Computed values

[r2SCAN] amorphous oxide with a metal composition of In:Ga:Zn = 2:2:1, O atom (bonded to 1 In, 1 Ga and 1 Zn; 3.74 Å from the defect) at interstitial H (charge -1; as a hydroxyl; nearest metals Ga at 2.4 Å, In at 2.4 Å, Zn at 2.5 Å, Zn at 2.7 Å and In at 3.1 Å) (remark: such values missed their lab check; a learned potential made the glass; metals trap two of the electrons, and in HSE06 such forms are almost never as stable as charge +1; includes a lasting rearrangement of the glass): ¹⁷O quadrupolar coupling constant C_Q = 5.86 MHz, quadrupolar asymmetry parameter η_Q = 0.45